Simulation summary

## triclinic ZnInSn intermetallic in P$\bar{1}$
DFT (r2SCAN) results
absorption cross section per particle volume (C$_{abs}$/V) for a small sphere immersed in water, 400 to 700 nm: 5.0 μm²/μm³
absorption cross section per particle volume (C$_{abs}$/V) for a small sphere immersed in water, 700 to 1350 nm: 1.5 μm²/μm³

## monoclinic calcium nickel carbide Ca$_2$NiC$_2$ in C2/c
hybrid DFT (HSE06) results
computed E$_g$: 0.0 eV

## tetragonal vanadium molybdenum germanide V$_2$MoGe in P4$_2$/mmc
DFT (r2SCAN) results
per-atom electron population of the occupied Ge(4p) states: 3.1
occupied Ge 4p band center relative to the Fermi level: -3.73 eV

## monoclinic PaErSr2S6 in #14
r2SCAN+rVV10 results
splitting of the top two valence bands: 0.00 eV

## cubic radium platinum thorium oxide Ra$_2$PtThO$_6$ in Fm$\bar{3}$m
r2SCAN shifted to the HSE06 gap results
refractive index n (λ → ∞): 2.18
ion-clamped dielectric constant: 4.76
n at 589 nm: 2.24
Abbe no.: 29
threshold energy for direct absorption of 1 per micrometer: 4.71 eV
computed E$_{onset}$ − E$_g$: 0.79 eV

## tetragonal scandium indium antimonide Sc$_5$In$_2$Sb in I4/mcm
DFT (r2SCAN) results
average partial charge on scandium by Bader partitioning: 1.25 e
average partial charge on indium by Bader partitioning: -1.90 e
average partial charge on antimony by Bader partitioning: -2.14 e

## rhombohedral Ti$_3$Ru$_4$Al intermetallic in R$\bar{3}$m
DFT (r2SCAN) results
R at λ = 450 nm: 60 %
R at λ = 550 nm: 58 %
R at λ = 633 nm: 58 %
R at λ = 650 nm: 57 %

## rhombohedral RbAsPo$_2$ in R$\bar{3}$m
r2SCAN+rVV10 results
DOS at the Fermi level (SOC included): 0.004 per eV per atom

## rhombohedral CrGeOS in R3m
r2SCAN+rVV10 results
per-atom electron population of the occupied O(2p) states: 5.0
occupied O 2p band center relative to the Fermi level: -5.31 eV
per-atom electron population of the occupied S(3p) states: 4.3
occupied S 3p band center relative to the Fermi level: -3.59 eV

## orthorhombic barium iridium antimonide BaIrSb$_2$ in Cmcm
r2SCAN+rVV10 results
resistivity × MFP, worst axis: 37.1 ×10⁻¹⁶ Ω m²

## tetragonal Hf$_2$Rh$_2$Sn intermetallic in P4/mbm
DFT (r2SCAN) results
absorption cross section per particle volume (C$_{abs}$/V) for a small sphere immersed in water, 400 to 700 nm: 12 μm²/μm³
absorption cross section per particle volume (C$_{abs}$/V) for a small sphere immersed in water, 700 to 1350 nm: 4.6 μm²/μm³

## orthorhombic Cu$_3$Au$_4$Ga intermetallic in Cmmm
DFT (r2SCAN) results
per-atom electron population of the occupied Cu(3d) states: 9.8
occupied Cu 3d band center relative to the Fermi level: -2.88 eV
per-atom electron population of the occupied Au(5d) states: 9.7
occupied Au 5d band center relative to the Fermi level: -4.49 eV
per-atom electron population of the occupied Ga(4s) states: 1.3
occupied Ga 4s band center relative to the Fermi level: -6.53 eV

## C12H19N3O4 in Pc
r2SCAN+rVV10 results
per-atom electron population of the occupied C(2p) states: 2.8
carbon 2p band centre (filled states only, valence band top at zero): -5.36 eV
per-atom electron population of the occupied H(1s) states: 0.6
hydrogen 1s band centre (filled states only, valence band top at zero): -6.04 eV
per-atom electron population of the occupied O(2p) states: 4.6
oxygen 2p band centre (filled states only, valence band top at zero): -3.71 eV

## orthorhombic ferrous tungstate (FeWO$_4$) in Pbcn
r2SCAN+U results
average Bader volume of Fe: 9.8 Å^3
average Bader volume of W: 8.8 Å^3
average Bader volume of O: 12.4 Å^3

## Cs2SrCrI6 in C2/m
r2SCAN+U+rVV10 results
m$_e$*[010]: 1.1 m0
electron effective mass in a direction tilted 18 degrees from the a axis: 16 m0

## B2 CaPd
DFT (r2SCAN) results
R at λ = 450 nm: 47 %
R at λ = 550 nm: 67 %
R at λ = 633 nm: 75 %
R at λ = 650 nm: 76 %